Task: estimate the LDA result for Ge3Si5C6 in P1.
Answer: N(E) within ~0.4 eV of E$_{F}$ 0.111 states/eV per atom

Task: estimate the r2SCAN+SOC result for N substituting for B in SrPt2B in P3212 (1 in 9).
Answer: N(E) within ~0.4 eV of E$_{F}$ 0.315 states/eV per atom

Q: What does r²SCAN give for a neutral Mn-on-Pd antisite defect (next to 10 Fe and 2 Mn) in Mn$_{5}$Fe$_{7}$Pd$_{2}$Ni$_{2}$ in Pm, no. 6 (32-atom simulation cell)?
A: The N(E) within ~0.4 eV of E$_{F}$ is 0.782 states/eV per atom, the electron spin polarization in an energy window around E$_{F}$ is -46.55 %, the net μ$_{spin}$ per cell is 80.53 μ_B and the largest atomic spin magnetic moment is 3.508 μ_B.

Q: What does LDA give for Pb substituting for Cu (site 2 of 2) in Cu3SbSe4 in I-42m (16.7% Pb)?
A: The N(E) within ~0.4 eV of E$_{F}$ is 0.543 states/eV per atom.

Q: What does rVV10 give for Cl replacing I in ZrIBr$_{2}$ in Ama2, no. 40 (1 out of 8)?
A: The N(E) within ~0.4 eV of E$_{F}$ is 0.641 states/eV per atom.

Q: What does HSE give for the neutral Ti vacancy (site 5 of 6) in Ti$_{2}$CN in P3m1, no. 156 (48-atom simulation cell)?
A: The N(E) within ~0.4 eV of E$_{F}$ is 0.172 states/eV per atom.

Task: estimate the HSE result for Cu$_{3}$AsS$_{4}$ in P$\bar{4}$3m, no. 215.
Answer: N(E) within ~0.4 eV of E$_{F}$ 0.124 states/eV per atom

Task: estimate the r²SCAN result for a neutral Ni-on-Sn antisite defect in Y$_{6}$NiSn$_{2}$ in P$\bar{6}$2m, no. 189 (27-atom simulation cell).
Answer: N(E) within ~0.4 eV of E$_{F}$ 0.730 states/eV per atom, electron spin polarization in an energy window around E$_{F}$ 34.40 % and largest atomic spin magnetic moment 0.424 μ_B

Q: What does r2SCAN+rVV10 give for the neutral In vacancy (site 1 of 2) in Pd$_{15}$AuIn$_{4}$ in P4/mmm, no. 123 (40-atom simulation cell)?
A: The N(E) within ~0.4 eV of E$_{F}$ is 0.831 states/eV per atom.

Q: What does HSEsol give for Ba$_{2}$Au$_{3}$Sn$_{4}$Ge in P$\bar{4}$m2, no. 115?
A: The N(E) within ~0.4 eV of E$_{F}$ is 0.325 states/eV per atom.

Q: What does GGA-PBEsol give for Re replacing Mn in MnAgAl$_{2}$ in P4/mmm, no. 123 (1 out of 8) (remark: doubtful: it relaxed to a cell whose proportions differ from the given one's by over 8%)?
A: The N(E) within ~0.4 eV of E$_{F}$ is 0.523 states/eV per atom, the electron spin polarization in an energy window around E$_{F}$ is -42.84 %, the net μ$_{spin}$ per cell is 11.3 μ_B and the largest atomic spin magnetic moment is 1.900 μ_B.

Q: What does MS1 give for the neutral Cu vacancy in CaCuBN in P4/nmm, no. 129 (32-atom simulation cell)?
A: The N(E) within ~0.4 eV of E$_{F}$ is 0.273 states/eV per atom.